Q: What does transition-state theory on optB88-vdW//r2SCAN+rVV10 give for the reaction [C6H17N2Si]* + Ru(dmbd)(CO)3 → [C6H17N2Si]Ru(dmbd)(CO)2* + CO (Ru(dmbd)(CO)3 = tricarbonyl(2,3-dimethylbutadiene)ruthenium) at a full inhibitor layer of bis(dimethylamino)dimethylsilane (bound by SiMe2(NMe2)2 → SiC6H17N2* + ½ H2; 1.9 per nm²) on bare Ru(0001) (1.57 nm² cell, gas at 10 Pa) (remark: not checked against measurements; an unconfirmed saddle; with estimated vibrations)?
A: The common logarithm of the net per-site reaction rate in s⁻¹ at 150 °C, competition from other reactions ignored is -13.7, the common logarithm of the net per-site reaction rate in s⁻¹ at 250 °C, competition from other reactions ignored is -11.7 and the common logarithm of the net per-site reaction rate in s⁻¹ at 350 °C, competition from other reactions ignored is -10.2.

Q: What does r²SCAN give for interstitial H (charge 0; as H on metal; nearest metals Zn at 1.8 Å, Zn at 1.9 Å, Ga at 2.5 Å, Ga at 3.2 Å and Zn at 3.5 Å) in amorphous Ga-Zn oxide (Ga:Zn = 1:1) (remark: not checked against measurements; a learned potential made the glass; the structure isn't a minimum in HSE06; this form is never the stable one in HSE06)?
A: The overall ESR hyperfine broadening from In, Ga and H nuclei (standard deviation σ) is 14.6 mT, the second-moment width √M2 of the full In, Ga and H ESR hyperfine envelope omitting the nucleus with the largest share of M2 is 1.8 mT and the normalized participation ratio of the spin density (~160-atom cell) is 0.042.